Computed values

Mg2Ir2In (P4/mbm) | DFT-r2SCAN | Ir 5d contribution to N(EF) in states per eV per Ir atom 0.21 | In 5s contribution to N(EF) in states per eV per In atom 0.010 | In 5p contribution to N(EF) in states per eV per In atom 0.20
Y4GaSn3 (Pmm2) | DFT-r2SCAN | Y 4d contribution to N(EF) in states per eV per Y atom 0.84 | Ga 4s contribution to N(EF) in states per eV per Ga atom 0.011 | Ga 4p contribution to N(EF) in states per eV per Ga atom 0.30 | Sn 5s contribution to N(EF) in states per eV per Sn atom 0.006 | Sn 5p contribution to N(EF) in states per eV per Sn atom 0.20
Sr2GeTeSe5 (Cmc21) | r²SCAN+rVV10 | Sr 4d contribution to N(EF) in states per eV per Sr atom 0.024 | Ge 4s contribution to N(EF) in states per eV per Ge atom 0.099 | Ge 4p contribution to N(EF) in states per eV per Ge atom 0.095 | Te 5s contribution to N(EF) in states per eV per Te atom 0.008 | Te 5p contribution to N(EF) in states per eV per Te atom 0.23 | Se 4p contribution to N(EF) in states per eV per Se atom 0.080
MgNi12B5 (Immm) | DFT-r2SCAN | Ni 3d contribution to N(EF) in states per eV per Ni atom 0.50 | B 2p contribution to N(EF) in states per eV per B atom 0.19
Ca2Ag2Al3 (C2/m) | DFT-r2SCAN | Ca 3d contribution to N(EF) in states per eV per Ca atom 0.45 | Ag 4d contribution to N(EF) in states per eV per Ag atom 0.054 | Al 3p contribution to N(EF) in states per eV per Al atom 0.45
Sr2Ni4InGe3 (P-4m2) | DFT-r2SCAN | Sr 4d contribution to N(EF) in states per eV per Sr atom 0.48 | Ni 3d contribution to N(EF) in states per eV per Ni atom 0.68 | In 5s contribution to N(EF) in states per eV per In atom 0.047 | In 5p contribution to N(EF) in states per eV per In atom 0.49 | Ge 4s contribution to N(EF) in states per eV per Ge atom 0.044 | Ge 4p contribution to N(EF) in states per eV per Ge atom 0.53
Sc4CoRu2Sn (R-3m) | DFT-r2SCAN | Sc 3d contribution to N(EF) in states per eV per Sc atom 0.29 | Co 3d contribution to N(EF) in states per eV per Co atom 0.15 | Ru 4d contribution to N(EF) in states per eV per Ru atom 0.25 | Sn 5s contribution to N(EF) in states per eV per Sn atom 0.036 | Sn 5p contribution to N(EF) in states per eV per Sn atom 0.097
BaScMgBi2 (I-4m2) | r²SCAN+rVV10 | Ba 5d contribution to N(EF) in states per eV per Ba atom 0.79 | Sc 3d contribution to N(EF) in states per eV per Sc atom 1.08 | Bi 6s contribution to N(EF) in states per eV per Bi atom 0.007 | Bi 6p contribution to N(EF) in states per eV per Bi atom 0.096
SrCaIrAl (R3m) | r²SCAN+rVV10 | Sr 4d contribution to N(EF) in states per eV per Sr atom 0.55 | Ca 3d contribution to N(EF) in states per eV per Ca atom 0.33 | Ir 5d contribution to N(EF) in states per eV per Ir atom 0.34 | Al 3p contribution to N(EF) in states per eV per Al atom 0.46
Zr3CrAl3Ge2 (P-62m) | DFT-r2SCAN | Zr 4d contribution to N(EF) in states per eV per Zr atom 1.29 | Cr 3d contribution to N(EF) in states per eV per Cr atom 0.59 | Al 3p contribution to N(EF) in states per eV per Al atom 0.13 | Ge 4s contribution to N(EF) in states per eV per Ge atom 0.007 | Ge 4p contribution to N(EF) in states per eV per Ge atom 0.10
Rh8SbTe2 (Immm) | DFT-r2SCAN | Rh 4d contribution to N(EF) in states per eV per Rh atom 1.07 | Sb 5s contribution to N(EF) in states per eV per Sb atom 0.031 | Sb 5p contribution to N(EF) in states per eV per Sb atom 0.11 | Te 5s contribution to N(EF) in states per eV per Te atom 0.018 | Te 5p contribution to N(EF) in states per eV per Te atom 0.19
ScHf2Rh5 (Pbam) | DFT-r2SCAN | Sc 3d contribution to N(EF) in states per eV per Sc atom 0.18 | Hf 5d contribution to N(EF) in states per eV per Hf atom 0.32 | Rh 4d contribution to N(EF) in states per eV per Rh atom 0.71
ScPt6Sn (P4/mmm) | DFT-r2SCAN | Sc 3d contribution to N(EF) in states per eV per Sc atom 0.10 | Pt 5d contribution to N(EF) in states per eV per Pt atom 0.58 | Sn 5s contribution to N(EF) in states per eV per Sn atom 0.025 | Sn 5p contribution to N(EF) in states per eV per Sn atom 0.12
CaAu2Zn2Ga (P-3m1) | DFT-r2SCAN | Ca 3d contribution to N(EF) in states per eV per Ca atom 0.38 | Au 5d contribution to N(EF) in states per eV per Au atom 0.068 | Zn 3d contribution to N(EF) in states per eV per Zn atom 0.007 | Ga 4s contribution to N(EF) in states per eV per Ga atom 0.072 | Ga 4p contribution to N(EF) in states per eV per Ga atom 0.49
WCrMn (Imma) | DFT-r2SCAN | W 5d contribution to N(EF) in states per eV per W atom 0.77 | Cr 3d contribution to N(EF) in states per eV per Cr atom 1.07 | Mn 3d contribution to N(EF) in states per eV per Mn atom 0.90
ScPtGaGe (C2/m) | DFT-r2SCAN | Sc 3d contribution to N(EF) in states per eV per Sc atom 0.68 | Pt 5d contribution to N(EF) in states per eV per Pt atom 0.27 | Ga 4s contribution to N(EF) in states per eV per Ga atom 0.092 | Ga 4p contribution to N(EF) in states per eV per Ga atom 0.22 | Ge 4s contribution to N(EF) in states per eV per Ge atom 0.087 | Ge 4p contribution to N(EF) in states per eV per Ge atom 0.17
Sr2Ni2Sn2N (C2/m) | DFT-r2SCAN | Sr 4d contribution to N(EF) in states per eV per Sr atom 0.31 | Ni 3d contribution to N(EF) in states per eV per Ni atom 0.55 | Sn 5s contribution to N(EF) in states per eV per Sn atom 0.042 | Sn 5p contribution to N(EF) in states per eV per Sn atom 0.44 | N 2p contribution to N(EF) in states per eV per N atom 0.36
Mn2Ni3Ge (R-3m) | DFT-r2SCAN | Mn 3d contribution to N(EF) in states per eV per Mn atom 0.42 | Ni 3d contribution to N(EF) in states per eV per Ni atom 0.61 | Ge 4s contribution to N(EF) in states per eV per Ge atom 0.032 | Ge 4p contribution to N(EF) in states per eV per Ge atom 0.34
Mg5Tl2 (Ibam) | DFT-r2SCAN | Tl 6s contribution to N(EF) in states per eV per Tl atom 0.035 | Tl 6p contribution to N(EF) in states per eV per Tl atom 0.62
Y8RhIn3 (P63mc) | DFT-r2SCAN | Y 4d contribution to N(EF) in states per eV per Y atom 0.13 | Rh 4d contribution to N(EF) in states per eV per Rh atom 0.033 | In 5s contribution to N(EF) in states per eV per In atom 0.004 | In 5p contribution to N(EF) in states per eV per In atom 0.052
VFe5Al4 (P4/mmm) | DFT-r2SCAN | V 3d contribution to N(EF) in states per eV per V atom 0.10 | Fe 3d contribution to N(EF) in states per eV per Fe atom 0.46 | Al 3p contribution to N(EF) in states per eV per Al atom 0.078
Ag2InGeS4 (I-4) | DFT-r2SCAN | Ag 4d contribution to N(EF) in states per eV per Ag atom 0.068 | In 5s contribution to N(EF) in states per eV per In atom 0.090 | In 5p contribution to N(EF) in states per eV per In atom 0.13 | Ge 4s contribution to N(EF) in states per eV per Ge atom 0.82 | Ge 4p contribution to N(EF) in states per eV per Ge atom 0.031 | S 3p contribution to N(EF) in states per eV per S atom 0.44
Sr2MgAu4Al3 (P-4m2) | DFT-r2SCAN | Sr 4d contribution to N(EF) in states per eV per Sr atom 0.71 | Au 5d contribution to N(EF) in states per eV per Au atom 0.099 | Al 3p contribution to N(EF) in states per eV per Al atom 0.80
Sc4GaC2Bi (P-6m2) | DFT-r2SCAN | Sc 3d contribution to N(EF) in states per eV per Sc atom 0.32 | Ga 4s contribution to N(EF) in states per eV per Ga atom 0.035 | Ga 4p contribution to N(EF) in states per eV per Ga atom 0.30 | C 2p contribution to N(EF) in states per eV per C atom 0.016 | Bi 6s contribution to N(EF) in states per eV per Bi atom 0.015 | Bi 6p contribution to N(EF) in states per eV per Bi atom 0.29